First-principles data

Task: estimate the r2SCAN molecular dynamics result for the recoil ejection of NH4 from the surface of aminated monoclinic HfO2(001), with 3.8 bridging NH2 and 3.8 bridging OH per nm², then modified (added HCl: 5.7 per nm²) (kick along the outward normal to the group NH4 as a whole, which has no covalent bonds to the surface and whose N lies 0.54 Å below the highest atom, 1.06 nm² cell at 0 K) (remark: not checked against measurements).
Answer: estimated outward kinetic energy of the ejected NH4 after a recoil of 8.127 eV 1.87 eV

Task: estimate the rev-vdW-DF2 on r2SCAN+rVV10 geometries result for a single sulfur atom on a pristine suspended single-layer 1H-WSe2 membrane (remark: barely checked against measurements; a lower state that displaces an atom of the sheet isn't counted).
Answer: adsorption energy at the most favorable site (isolated-atom reference, positive if exothermic) 1.79 eV

Task: estimate the PBE0-D3(BJ)//ωB97X-D3(BJ) result for the vapor-phase ligand metathesis of RhF6 with In(CH3)3 giving Rh(CH3)F5 and In(CH3)2F (remark: not checked against measurements; DFT didn't confirm the whole path).
Answer: enthalpy of TS 2 of 2 at 298 K relative to the separated reactants, quartet surface -293.9 kJ/mol

Task: estimate the r2SCAN+rVV10 result for wurtzite GaN with Sr on 16.7% of the cation sites and Ge on 16.7% of the cation sites (stress-free, one quasi-random Ga32Sr8Ge8N48 cell, uniform polarization reversal through the layered hexagonal structure) (remark: not checked against measurements).
Answer: activation barrier for ferroelectric switching 443.4 meV per formula unit, energy of the switched state referenced to the as-built state, dopants staying on the same sites -5.7 meV per formula unit and spontaneous polarisation along c, taken as half the switched charge 122.9 μC cm⁻²

Task: estimate the RPBE result for Nb migration by the vacancy mechanism in α-Ti (P63/mmc) (path: the lowest for long-range travel within one plane, on Ti's site, paired with a vacancy of Ti) (remark: a rival form or path lies close; the same calculation in PBEsol missed its lab check).
Answer: lowest principal component of the activation elastic dipole tensor, transition state minus the orientation average of the ground state (positive if the crystal expands) -6.8 eV, intermediate principal value of the saddle-point elastic dipole tensor relative to the orientation-averaged ground state (positive = expansive) -1.8 eV and largest principal value of the saddle-point elastic dipole tensor relative to the orientationally averaged ground-state dipole tensor (positive for lattice expansion) 6.1 eV

Q: What does r2SCAN+rVV10 give for the band of the twist of BH2 bonded to B and N (one mode per cell) at the reacting site after the step N-H* + B2H6 → N-B2H5* + H2 on β-Si3N4(0001) with 6.0 NH2 and 6.0 NH per nm² (1.5 nm² cell) (remark: the product may have lower forms)?
A: The contribution of the assigned motion to the band is 74 %.

Task: estimate the r2SCAN on r2SCAN+rVV10 geometries result for an N atom (bonded to 2 C and Ta, and to Si of the surface) of intact adsorbed Ta(NMe2)5 on F-terminated Si(100)-(2×1) (one F per dimer atom) (coverage 0.85 per nm²) (remark: at best metastable, as a reacted form is lower).
Answer: net Bader charge of the nitrogen atom in the ground state -1.44 e, q_Bader(N) with the core hole (hole charge included) -1.29 e and change in adsorbate Bader electron population from the ground state to the core-hole state (overestimates electron transfer) 0.22

Task: estimate the r2SCAN+rVV10 result for a 2-atom Sn cluster on bare ZrN(100) (lowest flat-lying form).
Answer: shortest Sn-Sn distance in the cluster 3.19 Å, d_min to surface N 2.24 Å, Q_Bader of the cluster -0.58 e, ms of the cluster (Hirshfeld, net) 0.0 Bohr magnetons and E_adh (vs. isolated cluster at its as-adsorbed geometry, positive if bound) 5.40 eV

Q: What does LAK with a full core hole on r2SCAN geometries give for an O atom (neighbours Zn at 1.96 Å (which has 5 O), In at 2.07 Å (5 O), In at 2.25 Å (6 O), In at 2.30 Å (6 O)) in amorphous In-Zn mixed oxide with a molar In-to-Zn ratio of 2:1 (defect-free, quenched sample 5, 1 eV broadening, energy scale calibrated to ZnO's measured peak) (remark: not checked against measurements; a learned potential made the glass)?
A: The X-ray absorption cross-section σ at O K-edge peak 1 of 4 is 0.93 Mb, the σ_abs at O K-edge peak 2 of 4 is 0.70 Mb, the O K-edge XAS peak height (absolute cross section, 3rd of 4 peaks) is 0.41 Mb and the oxygen K-edge X-ray absorption cross section at peak 4 of 4 is 0.37 Mb.

Task: estimate the r²SCAN result for Pd_{i} diffusion in orthorhombic IrSi (Pnma) (axes b < a < c) (remark: not checked against measurements).
Answer: migration barrier Em (∥ [010]) 1.54 eV, barrier to long-range 3D migration 2.20 eV, solution energy at the highest saddle point, relative to bulk Pd 3.38 eV, relative energy of the true interstitial configuration, referenced to the most stable configuration with the atom on a host site 0.60 eV and interstitial migration energy Em along a path that never takes a substitutional site 1.36 eV

Q: What does HSE06 give for H interstitial near the polar-face interfaces of SiO2 on 4H-SiC, model 3 (5.0 Å into the amorphous SiO2 from interface 1, the Si face, (0001), of 4H-SiC against SiO2, bonded to 1 O at charge +1, bonded to 1 Si at charge -1) (remark: one site in one model; this method missed its lab check)?
A: The isotropic part of the 1H hyperfine tensor at the atom with the largest spin, charge state 0 is 1457.2 MHz.

Q: What does HISS give for the F_{O} defect in monoclinic ZrO2 (on the O site with 3 Zr neighbours at a mean 2.09 Å, net spin 0 μB at charge +1 and 1 μB at charge 0) (remark: the host also self-traps holes; such values missed their lab check)?
A: The PL FWHM (0 K, hole capture, initial charge 0) is 0.58 eV.

Task: estimate the HSE06 on r2SCAN geometries result for an O atom (bonded to 3 Zn; 2.81 Å from the defect) at an O vacancy holding one H (charge +1; as H on metal; the missing O was bonded to 4 Zn; nearest metals Zn at 1.9 Å, Zn at 2.0 Å, Zn at 2.1 Å, Zn at 2.1 Å and Zn at 3.5 Å) in amorphous In-Zn mixed oxide with a molar In-to-Zn ratio of 1:5 (remark: such values missed their lab check; a learned potential made the glass).
Answer: oxygen-17 quadrupolar coupling C_Q 4.72 MHz

Q: What does r2SCAN with a full core hole give for an O atom (neighbours Ga at 1.87 Å (which has 5 O), Ga at 1.95 Å (6 O), Ga at 1.98 Å (5 O), Ga at 2.34 Å (4 O); 3.74 Å from the defect) at an O vacancy (charge 0; the missing O was bonded to 3 Ga; nearest metals Ga at 1.5 Å, Ga at 1.6 Å, Ga at 2.2 Å, Ga at 3.1 Å and Zn at 3.5 Å) in amorphous Ga-Zn mixed oxide with a molar Ga-to-Zn ratio of 5:1 (1 eV broadening, energy scale calibrated to ZnO's measured peak) (remark: such values missed their lab check; a learned potential made the glass)?
A: The O K-edge XANES onset energy at σ = 0.25 Mb is 532.81 eV, the centroid energy of the O K-edge absorption spectrum between 528 and 548 eV is 539.14 eV, the oxygen K-edge absorption peak energy (1st of 3 peaks) is 534.7 eV, the energy of the 2nd of 3 peaks in the O K-edge XANES is 539.5 eV and the oxygen K-edge NEXAFS peak position (3rd peak out of 3) is 545.8 eV.

Q: What does LDA on r2SCAN+rVV10 geometries give for a free-standing (111) film of 6 cation layers cut from monoclinic (P21/c) HfO2 (bare, doped with 1 Si for Hf per 49 Å² cell, dopants in the second cation layer) (remark: the same calculation in r2SCAN+rVV10 missed its lab check)?
A: The E_seg (vs. middle of the slab, negative = favorable) is -0.493 eV per Si.

Q: What does r²SCAN give for the C_{O} defect in rock salt MgO (net spin 1 μB at charge +3 and 2 μB at charge +2, in a metastable form at charge +2) (remark: it has rearranged away from the named sites; one charge is never the lowest (negative U); a lower electronic state was found; from an extrapolated curve; such barriers missed their lab check, and real ones can be far lower)?
A: The classical electron-capture energy barrier from the crossing of the configuration-coordinate curves, initial charge +3 is 0.19 eV.

Q: What does PBEsol give for orthorhombic Cu3Sn (Pmmn) (D0a structure, axes b < c < a, in shear on (001) along [010], other stresses relaxed) (remark: not checked against measurements)?
A: The shear strain (engineering) at peak stress is 12.2 %.

Q: What does harmonic transition-state theory on optB88-vdW//rev-vdW-DF2 give for the CH3CH2OH* → CH3CHOH* + H* step on the (0001) facet of Ru precovered with 1.3 DMBD per nm² (1.59 nm² cell, dmbd: 2,3-dimethylbutadiene) (remark: the same calculation in rev-vdW-DF2 missed its lab check on clean surfaces' barriers)?
A: The log10(kf/s⁻¹) at 200 °C is 4.9, the log10(kf/s⁻¹) at 300 °C is 6.3, the log10(kf/s⁻¹) at 400 °C is 7.2 and the 300 °C reverse rate constant per site at unit coverages, log10(k/s⁻¹) is 5.9.

Task: estimate the r2SCAN on HSE06 geometries result for the N_{O}–Cu_{i} center in sapphire (Al2O3) (charge +3, spin 3/2, about C1 symmetry, nucleus: Cu with 5 O at 1.91 to 1.98 Å, 1 N at 1.93 Å and 1 Al at 2.28 Å, part of the defect, 1.93 Å from the atom with the most spin) (remark: transition-metal guests' couplings missed their lab check; the orbital term is left out, and may be large).
Answer: axial hyperfine parameter b of copper-63 (A∥ = a_iso + 2b) -10.1 MHz

Q: What does rev-vdW-DF2 give for the reaction Ir(Me-amd)(CO)2* + O* → Ir(Me-amd)(CO)* + CO2* on Ir(111) precovered with 7.4 O per nm² (1.61 nm² cell, Me-amd: N,N'-dimethylacetamidinate) (remark: the barrier may be too high, as the path starts above the reactants' lowest state; the barrier may be too low, as DFT didn't follow the whole path; DFT didn't follow the whole path)?
A: The stretched Ir-C bond length in the TS geometry (bond breaking) is 1.96 Å, the C···O distance in the TS geometry (bond making) is 1.90 Å, the absolute value of the transition-state imaginary frequency, frozen slab is 326 cm-1, the net charge on the adsorbate at the saddle point (Bader partitioning) is -0.31 e and the ΔE_ZPE‡ for the forward reaction is -0.08 eV.

Task: estimate the r2SCAN on r2SCAN+rVV10 geometries result for a surface Ga atom (bonded to 2 O and 2 F, and to Cl of the adsorbate; 1.2 Å below the adsorbate-free surface's top heavy atom; one of 2 alike) beside reacted SiMe3Cl (split into C3H9Si (on F) and Cl (on Ga)) on fluorinated β-Ga2O3(010) with 2.9 terminal F and 8.7 μ-F per nm² (coverage 0.73 per nm²) (remark: the surface is metastable, as it has a lower form; other products may be lower).
Answer: net Bader charge of the gallium atom in the ground state 1.97 e and q_Bader(Ga) with the core hole (hole charge included) 2.33 e

Task: estimate the ωB97X-D3(BJ) result for the reactant complex of the gas-phase protolysis ScCp2Cl + N2H4 → Sc(NH2NH)Cp2 + HCl (singlet).
Answer: d(Sc–Cl) for the bond broken by the reaction 2.42 Å, Mayer bond order of the reaction's scissile Sc–Cl bond 0.90, d(H–N) for the bond broken by the reaction 1.02 Å, Mayer bond order of the reaction's scissile H–N bond 0.97, Sc-N internuclear distance for the bond formed in going from reactants to products 2.34 Å and MBO(Sc–N) for the bond formed during the reaction 0.46

Task: estimate the r²SCAN result for O-vacancy defect near the interface between Al2O3 and In0.5Ga0.5As(110) (3.3 Å into the amorphous Al2O3 from interface 2, the lower (110) face of In0.5Ga0.5As against Al2O3, at a site bonded to 3 Al) (remark: one site in one model; shallow levels aren't counted).
Answer: sole stable charge state within the In0.5Ga0.5As band gap 0.00 e

Task: estimate the HSE06 result for the Mg_{Hf}–Ta_{Hf} center in HfZrO4 (Pc) (polar orthorhombic phase, Hf and Zr in alternate (001) planes, charge -2, spin 1/2, about C1 symmetry, nucleus: Mg with 6 O at 2.07 to 2.30 Å, part of the defect, 3.59 Å from the atom with the most spin) (remark: the sign means little, as η is near 1).
Answer: ²⁵Mg nuclear quadrupole coupling constant -5.08 MHz and asymmetry parameter of the electric-field-gradient (EFG) tensor 0.98